Calculated properties

With r²SCAN, we obtain for a neutral nitrogen interstitial defect in Mg2TiSn (P4/mmm, no. 123) (32-atom cell) a maximum host-atom displacement of 0.160 Å.
Calculations on a neutral native bismuth interstitial in Ca2BiSbO6 (R3, no. 146) (40-atom cell) with r²SCAN yield a maximum host-atom displacement of 1.754 Å.
Calculations on a neutral Se interstitial in ScSbSe2Te (P1) (40-atom cell) with r2SCAN+D3(BJ) yield a maximum host-atom displacement of 1.189 Å.
Calculations on a neutral boron interstitial defect in La3Ag3In (P-1, no. 2) (28-atom cell) with r²SCAN yield a maximum host-atom displacement of 0.254 Å.
With PBEsol, we obtain for a neutral native aluminum interstitial in Ga5AlN5As (P3m1, no. 156) (48-atom cell) a maximum host-atom displacement of 1.932 Å.
With PBEsol, we obtain for a neutral lanthanum vacancy (14-fold site) in La3AgN (Cmcm, no. 63) (30-atom cell) a maximum host-atom displacement of 0.406 Å.
Calculations on a neutral Cu-on-Ag antisite in AuAgCuIn (P3m1) (36-atom cell) with r²SCAN (remark: doubtful: the cells may differ in a second way, such as a distortion that only some of them made, so their differences needn't come from the stated change) yield a maximum host-atom displacement of 0.320 Å.
Calculations on a neutral native iridium interstitial in BaIrPdIn2 (P4/nmm, no. 129) (30-atom cell) with r²SCAN yield a maximum host-atom displacement of 0.443 Å.